Calculated properties

CuZn3W4O16 (space group P2) / r2SCAN+U / shortest W–O distance 1.79 Å / shortest Cu–O distance 1.97 Å / shortest Zn–O distance 2.03 Å
Sr$_{6}$Ge$_{2}$ON (space group Fm$\bar{3}$m, no. 225) / r2SCAN+rVV10 / shortest Sr–N distance 2.52 Å / shortest Sr–O distance 2.55 Å / shortest Sr–Ge distance 3.59 Å
Cs$_{3}$As$_{5}$O$_{9}$ (space group P31m, no. 157) / DFT-r2SCAN / shortest As–O distance 1.68 Å / shortest Cs–O distance 3.04 Å
GaHf3N2 (space group P63/mmc) / DFT-r2SCAN / shortest Hf–N distance 2.24 Å / shortest Ga–Hf distance 2.86 Å
LaScF6 (space group Fm-3m) / DFT-r2SCAN / shortest Sc–F distance 2.02 Å / shortest La–F distance 2.34 Å
CrMnFeAl (space group R3m, no. 160) / DFT-r2SCAN / shortest Cr–Fe distance 2.32 Å / shortest Cr–Mn distance 2.52 Å / shortest Fe–Al distance 2.53 Å
Co$_{2}$Cu (space group P$\bar{3}$m1, no. 164) / DFT-r2SCAN / distance between nearest cobalt atoms 2.42 Å / distance between nearest copper atoms 2.48 Å
Ca$_{4}$Pd$_{3}$Au (space group Pmm2, no. 25) / DFT-r2SCAN / distance between nearest palladium atoms 2.77 Å / shortest Pd–Au distance 2.79 Å / shortest Ca–Pd distance 3.00 Å
AuIrS$_{2}$ (space group P2/c, no. 13) / DFT-r2SCAN / shortest Au–S distance 2.34 Å / shortest Ir–S distance 2.34 Å
Y3PdIn3Si2 (space group P-62m) / DFT-r2SCAN / shortest In–Si distance 2.77 Å / shortest Pd–In distance 2.80 Å / shortest Y–Pd distance 2.98 Å
BaCuP (space group Cmcm) / r2SCAN+rVV10 / shortest Cu–P distance 2.21 Å / shortest Ba–P distance 3.20 Å
CaPd$_{7}$ (space group Fm$\bar{3}$m, no. 225) / DFT-r2SCAN / shortest Ca–Pd distance 2.82 Å / distance between nearest palladium atoms 2.82 Å
BaSr$_{3}$Zn$_{2}$ (space group C2/m, no. 12) / DFT-r2SCAN / distance between nearest zinc atoms 2.59 Å / shortest Sr–Zn distance 3.28 Å / shortest Ba–Zn distance 3.41 Å
Rb3CdFe2F9 (space group C2) / r2SCAN+U / shortest Fe–F distance 2.01 Å / shortest Cd–F distance 2.20 Å / shortest Rb–F distance 2.96 Å
TiAlB$_{4}$ (space group Immm, no. 71) / DFT-r2SCAN / distance between nearest boron atoms 1.72 Å / shortest Al–B distance 2.38 Å / shortest Ti–B distance 2.38 Å
Gd$_{4}$PtSi$_{3}$ (space group Pm, no. 6) / DFT-r2SCAN / distance between nearest silicon atoms 2.47 Å / shortest Pt–Si distance 2.57 Å / shortest Gd–Pt distance 2.92 Å / shortest Gd–Si distance 2.97 Å
Tl$_{2}$BiInBr$_{6}$ (space group R3, no. 146) / r2SCAN+rVV10 / shortest Bi–Br distance 2.82 Å / shortest In–Br distance 3.15 Å / shortest Tl–Br distance 3.31 Å
Y2Fe5Al5 (space group Pmmm) / DFT-r2SCAN / shortest Fe–Al distance 2.52 Å / distance between nearest iron atoms 2.56 Å / distance between nearest aluminum atoms 2.65 Å / shortest Y–Al distance 2.89 Å
Na$_{8}$VAs$_{4}$ (space group Fd$\bar{3}$m, no. 227) / DFT-r2SCAN / shortest V–As distance 2.45 Å / shortest Na–V distance 2.96 Å / shortest Na–As distance 3.00 Å
ULi2Rb3Br9 (space group P-3m1) / r2SCAN+U / shortest Li–Br distance 2.50 Å / shortest U–Br distance 2.78 Å / shortest Rb–Br distance 3.54 Å
RbTlGe$_{2}$Cl$_{6}$ (space group C2/c, no. 15) / r2SCAN+rVV10 / shortest Ge–Cl distance 2.30 Å / shortest Tl–Cl distance 3.10 Å / shortest Rb–Cl distance 3.22 Å
FeCo$_{5}$Ga$_{2}$ (space group I4/mmm, no. 139) / DFT-r2SCAN / distance between nearest cobalt atoms 2.43 Å / shortest Fe–Co distance 2.43 Å / shortest Co–Ga distance 2.51 Å
SrZn3Ti4O12 (space group Im-3) / DFT-r2SCAN / shortest Ti–O distance 1.97 Å / shortest Zn–O distance 2.03 Å / shortest Sr–O distance 2.65 Å
CaTiSb (space group P4/nmm, no. 129) / DFT-r2SCAN / shortest Ti–Sb distance 2.91 Å / shortest Ca–Sb distance 3.14 Å